Calculations on Mo(CH3)Cp2Cl adsorbed on Mo(110) with rev-vdW-DF2 (remark: some starts fell apart, so it may be short-lived) yield a net adsorbate charge (Bader partitioning of the electron density) of -2.81 e, a work function change upon adsorption at one adsorbate per 1.75 nm² of -0.90 eV and an ω_max of the adsorbate (harmonic) of 3082 cm⁻¹. With rev-vdW-DF2, we obtain for CH3C(CH)(CH3)NH2 adsorbed on Ru(0001) a net adsorbate charge (Bader partitioning of the electron density) of -0.31 e, a work function change upon adsorption at one adsorbate per 1.02 nm² of -1.14 eV and an ω_max of the adsorbate (harmonic) of 3403 cm⁻¹.